crystal & symmetry & system & functional & remark & result \\
\hline
AlB3N2P2 & - & sheet, -3% biaxial strain in its plane & GFN1-xTB (tight binding) & - & strain energy 21.66 meV/atom; average in-plane stress (tensile positive) -5.981 N/m \\
cubic BaZrO3 & - & [001], [110] shear strain component = +2.25% & DFT (PBEsol) & - & strain energy 2.000 meV/atom; shearing stress (τ) 1.946 GPa \\
SnGeF8 & No. 12 & +1% [010] uniaxial strain & MACE-MPA-0+D3(BJ) (machine-learned potential) & - & strain energy 0.972 meV/atom; σ (uniaxial, tension positive) 2.220 GPa \\
Ni2In3 & No. 164 & ε_biax = +1.5% in the (11-20) plane, all other strains zero & DFT-LDA & doubtful & strain energy 6.375 meV/atom \\
Sn7ZnO8 & Pmm2 & -1.5% biaxial strain in the (001) plane & r2SCAN+D3(BJ) & doubtful & strain energy 5.021 meV/atom \\
33R-SiC & R3m & -0.8% uniaxial strain along [0001] & PET-OMAD-S+D3(BJ) (machine-learned potential) & - & strain energy 1.060 meV/atom; σ (uniaxial, tension positive) -4.246 GPa \\
SnS2 & Fd-3m & +1.6% uniaxial strain along [111], other dimensions held & PET-OMat-S+D3(BJ) (machine-learned potential) & - & strain energy 1.694 meV/atom; σ (uniaxial, tension positive) 1.510 GPa \\
Hf3NbO8 & No. 115 & (001) plane strained biaxially by -2% & DFT (PBE) & doubtful & strain energy 16.02 meV/atom \\
Na2Sb2TeSe3 & Pm & -3% biaxial strain in the (001) plane, other dimensions held & PET-OMat-S (machine-learned potential) & - & strain energy 14.58 meV/atom; average in-plane normal stress (+ tensile, − compressive) -2.959 GPa \\
Co3PdB2 & No. 42 & +3% axial strain along [001] at fixed cross-section & DFT (PBEsol) & doubtful & strain energy 9.629 meV/atom \\
Ge2STe & Cm & -1% biaxial strain in the (001) plane & SevenNet-0 (machine-learned potential) & - & strain energy 0.442 meV/atom; average in-plane normal stress (+ tensile, − compressive) -0.233 GPa \\
Fe2Pt3Ni3 & No. 99 & +1% [001] uniaxial strain & EAM (force field) & - & strain energy 0.162 meV/atom; σ (uniaxial, tension positive) 0.433 GPa \\